Calculated properties

formula; symmetry; system; functional; remark; result
diamond cubic Si; Fd-3m; Au on Si's site next to Ga on Si's site, charge +1, spin 1/2, about Cs symmetry, nucleus: Ga with 3 Si at 2.39 to 2.40 Å and 1 Au at 2.64 Å, part of the defect, 4.08 Å from the atom with the most spin; DD-PBE0 on HSE06 geometries; -; Voronoi spin population of the atom 0.015 electrons
hexagonal La2O3; -; complex of a Sr substitutional on La and an Y substitutional on La, charge 0, spin 1/2, about C1 symmetry, nucleus: La with 7 O at 2.37 to 2.76 Å, 4.42 Å from the atom with the most spin; DD-PBE0 on HSE06 geometries; a lower, rearranged state exists; Voronoi spin population of the atom 0.001 electrons
4H-SiC; P63mc; B on C's site next to Cl on C's site, 4H polytype, charge -1, spin 1/2, on the hexagonal site of C and the quasi-cubic site of C, about C1 symmetry, nucleus: Si with 4 C at 1.89 to 1.90 Å and 1 Si at 2.65 Å, 2.65 Å from the atom with the most spin; DD-PBE0 on HSE06 geometries; -; Voronoi spin population of the atom 0.056 electrons
zinc-blende GaAs; -; complex of a C substitutional on As and a Ga-on-As antisite, charge 0, spin 1/2, about Cs symmetry, nucleus: Ga with 1 Ga at 2.38 Å and 3 As at 2.45 to 2.47 Å, 2.38 Å from the atom with the most spin; DFT-HSE06; probably depends on the cell's size; "Voronoi spin population of the atom -0.002 electrons; s-orbital spin population in the atom's PAW sphere -0.005 electrons; p contribution to the site's PAW-sphere spin magnetisation -0.007 electrons; d-projected spin magnetization within the atom's PAW sphere 0.006 electrons"
monoclinic HfO2; P2_1/c; complex of a F substitutional on O and an In substitutional on Hf, charge +1, spin 1/2, on the O site with 3 Hf at a mean 2.08 Å, about C1 symmetry, nucleus: Hf with 7 O at 2.04 to 2.26 Å, 2.26 Å from the atom with the most spin; DD-PBE0 on HSE06 geometries; -; Voronoi spin population of the atom -0.011 electrons
rutile SnO2; P42/mnm; N on O's site next to Zn on Sn's site, charge -2, spin 1/2, about C2v symmetry, nucleus: Sn with 6 O at 2.02 to 2.07 Å, 4.72 Å from the atom with the most spin; r2SCAN on HSE06 geometries; -; Voronoi spin population of the atom -0.001 electrons
baddeleyite (ZrO2); -; complex of a Cl substitutional on O and a Mg substitutional on Zr, charge -2, spin 1/2, on the O site with 3 Zr at a mean 2.09 Å, about C1 symmetry, nucleus: Zr with 6 O at 2.12 to 2.29 Å and 1 Cl at 2.48 Å, with the most spin; DD-PBE0 on HSE06 geometries; -; Voronoi spin population of the atom 0.353 electrons
MgO; Fm-3m; vanadium (V, which isn't a vacancy) on Mg's site, charge +1, spin 1, about D4h symmetry, nucleus: V with 6 O at 2.02 to 2.08 Å, part of the defect and with the most spin; DFT-HSE06; -; "Voronoi spin population of the atom 1.850 electrons; s-orbital spin population in the atom's PAW sphere 0.011 electrons; p contribution to the site's PAW-sphere spin magnetisation 0.014 electrons; d-projected spin magnetization within the atom's PAW sphere 1.814 electrons"
zinc-blende GaP; F-43m; complex of a Cd substitutional on Ga and a Cd substitutional on Ga, charge -1, spin 1/2, about C2v symmetry, nucleus: P with 4 Ga at 2.36 to 2.37 Å, 7.72 Å from the atom with the most spin, mean of 2 alike; r2SCAN on HSE06 geometries; -; Voronoi spin population of the atom 0.028 electrons
diamond-cubic Ge; Fd-3m; complex of a P substitutional and the vacancy, at the measured lattice, charge -2, spin 1/2, about Cs symmetry, nucleus: Ge with 3 Ge at 2.48 to 2.53 Å, with the most spin, mean of 2 alike; DD-PBE0 on HSE06 geometries; "probably depends on the cell's size; sensitive to the k-mesh"; Voronoi spin population of the atom 0.133 electrons
antiferrodistortive TiSrO3; -; Mo substitutional on Ti, charge 0, spin 1, about C4h symmetry, nucleus: Ti with 6 O at 1.88 to 1.99 Å, 3.9 Å from the atom with the most spin, mean of 2 alike; PBEsol on HSE06 geometries; some of the distortion may be the host's own; Voronoi spin population of the atom 0.101 electrons
anatase (TiO2); -; Ni substitutional on Ti, charge -2, spin 1, about D2d symmetry, nucleus: Ti with 6 O at 1.86 to 2.03 Å, 2.99 Å from the atom with the most spin, mean of 4 alike; r2SCAN on HSE06 geometries; -; Voronoi spin population of the atom 0.002 electrons
rutile GeO2; P42/mnm; Tc on Ge's site, charge +1, spin 1, about C2h symmetry, nucleus: Tc with 6 O at 1.91 to 1.94 Å, part of the defect and with the most spin; PBEsol on HSE06 geometries; the ground state is unsure; Voronoi spin population of the atom 1.426 electrons
wurtzite ZnO; P63mc; Cu on Zn's site next to In on Zn's site, charge +1, spin 1/2, about C1 symmetry, nucleus: Cu with 4 O at 1.91 to 2.14 Å, part of the defect and with the most spin; r2SCAN on HSE06 geometries; -; Voronoi spin population of the atom 0.681 electrons
alpha-quartz SiO2; P3_221; Tc substitutional on Si, charge 0, spin 1/2, about C2 symmetry, nucleus: Si with 4 O at 1.61 to 1.62 Å, 3.16 Å from the atom with the most spin, mean of 2 alike; r2SCAN on HSE06 geometries; the ground state is unsure; Voronoi spin population of the atom 0.006 electrons
zircon-type HfSiO4; -; complex of a Ti substitutional on Hf and a missing Si atom, charge -3, spin 1/2, about Cs symmetry, nucleus: Si with 4 O at 1.62 to 1.63 Å, 3.72 Å from the atom with the most spin; PBEsol on HSE06 geometries; -; Voronoi spin population of the atom 0.012 electrons
cubic diamond (C); -; complex of a N substitutional and the vacancy, charge 0, spin 1/2, about Cs symmetry, nucleus: C with 3 C at 1.49 to 1.51 Å, with the most spin, mean of 2 alike; r2SCAN on HSE06 geometries; may be spin-contaminated; Voronoi spin population of the atom 0.634 electrons
w-AlN; -; complex of a Zn substitutional on Al and a missing N atom, charge +1, spin 1/2, about Cs symmetry, nucleus: Al with 4 N at 1.87 to 1.92 Å, 2.99 Å from the atom with the most spin, mean of 2 alike; PBEsol on HSE06 geometries; -; Voronoi spin population of the atom 0.004 electrons
HfZrO4; Pc; Al on Zr's site next to W on Hf's site, polar orthorhombic phase, Hf and Zr in alternate (001) planes, charge -2, spin 3/2, about C1 symmetry, nucleus: W with 6 O at 2.08 to 2.24 Å, part of the defect and with the most spin; DD-PBE0 on HSE06 geometries; -; Voronoi spin population of the atom 2.183 electrons
zinc-blende Si0.5Ge0.5; -; Cd substitutional on Si, an ordered alloy, charge 0, spin 1, about C3v symmetry, nucleus: Ge with 3 Si at 2.37 Å and 1 Cd at 2.50 Å, 4.21 Å from the atom with the most spin; r2SCAN on HSE06 geometries; "the ground state is unsure; probably depends on the cell's size"; Voronoi spin population of the atom 0.010 electrons